DFT results

With r2SCAN+rVV10 on rev-vdW-DF2 geometries, we obtain for an ordered monolayer of the alcohol C4H10O (R-OH → RO* + ½ H2, R = butyl) on clean Co(0001) single-crystal surface (packing density 4.76 molecules/nm², 1 per supercell) (remark: not checked against measurements; uncertain by about 0.2 μB) a coating-induced spin moment change of the ferromagnetic slab of 0.4 μB per molecule.